{"formula": "initially clean Mo(110) with 4.8 Cl atoms added per nm²", "case": "recoil ejection of Cl from the surface, PKA: Cl with 3 Cl–Mo bonds to the surface, depth from topmost atom: 0.01 Å, direction: outward normal, cell: 0.84 nm², temperature: 0 K", "xc": "r²SCAN molecular dynamics", "remark": "this method missed its lab check on differences between elements' cohesive energies; the fragment may still share charge with the slab where its flight was stopped; from the kinematics of one elastic head-on hit from behind, so not a sputtering threshold", "He ion energy required to give the threshold recoil in a head-on elastic collision [eV]": 12.6, "Ne ion energy required to give the threshold recoil in a head-on elastic collision [eV]": 4.98, "Ar ion energy required to give the threshold recoil in a head-on elastic collision [eV]": 4.62, "Kr ion energy required to give the threshold recoil in a head-on elastic collision [eV]": 5.51, "Xe ion energy required to give the threshold recoil in a head-on elastic collision [eV]": 6.88, "minimum incident electron energy to transfer the threshold recoil energy [keV]": 69.6}
{"formula": "initially bare Al(100), then modified (added F: 0.8 per nm²)", "case": "recoil ejection of F from the surface, kick along the outward normal to the F atom, which has 2 F-Al bonds to the surface and is outermost, 1.27 nm² cell at 0 K", "xc": "r²SCAN molecular dynamics", "remark": "this method missed its lab check on differences between elements' cohesive energies; the fragment may still share charge with the slab where its flight was stopped; from the kinematics of one elastic head-on hit from behind, so not a sputtering threshold", "He ion energy required to give the threshold recoil in a head-on elastic collision [eV]": 10.0, "Ne ion energy required to give the threshold recoil in a head-on elastic collision [eV]": 5.78, "Ar ion energy required to give the threshold recoil in a head-on elastic collision [eV]": 6.61, "Kr ion energy required to give the threshold recoil in a head-on elastic collision [eV]": 9.58, "Xe ion energy required to give the threshold recoil in a head-on elastic collision [eV]": 13.1, "minimum incident electron energy to transfer the threshold recoil energy [keV]": 47.8}
{"formula": "GaN(10-10) slab whose top Ga atoms each carry one F and whose top N atoms each carry one H", "case": "recoil ejection of H from the surface, H recoil perpendicular to and away from the surface, site 0.65 Å below the outermost atom, 1 H–N surface bond, cell area 0.99 nm², 0 K", "xc": "r²SCAN molecular dynamics", "remark": "not checked against measurements; from the kinematics of one elastic head-on hit from behind, so not a sputtering threshold", "He ion energy required to give the threshold recoil in a head-on elastic collision [eV]": 8.29, "Ne ion energy required to give the threshold recoil in a head-on elastic collision [eV]": 29.4, "Ar ion energy required to give the threshold recoil in a head-on elastic collision [eV]": 55.5, "Kr ion energy required to give the threshold recoil in a head-on elastic collision [eV]": 113, "Xe ion energy required to give the threshold recoil in a head-on elastic collision [eV]": 176, "minimum incident electron energy to transfer the threshold recoil energy [keV]": 2.44}
{"formula": "H-passivated Si(100)-2×1 (one H on every dimer atom) after an uptake of 5.1 HF/nm²", "case": "recoil ejection of H from the surface, topmost H, bonded to 1 surface Si atom, initial velocity along the outward normal, 1.18 nm² supercell, T = 0 K", "xc": "r²SCAN molecular dynamics", "remark": "this method missed its lab check on differences between elements' cohesive energies; from the kinematics of one elastic head-on hit from behind, so not a sputtering threshold", "He ion energy required to give the threshold recoil in a head-on elastic collision [eV]": 6.58, "Ne ion energy required to give the threshold recoil in a head-on elastic collision [eV]": 23.3, "Ar ion energy required to give the threshold recoil in a head-on elastic collision [eV]": 44.1, "Kr ion energy required to give the threshold recoil in a head-on elastic collision [eV]": 90.1, "Xe ion energy required to give the threshold recoil in a head-on elastic collision [eV]": 140, "minimum incident electron energy to transfer the threshold recoil energy [keV]": 1.94}